Simulation summary

formula  space group  functional  formation energy [eV/atom]
AuAgSe$_{4}$  P2/c  PET-OMAD-S (machine-learned potential)  -0.1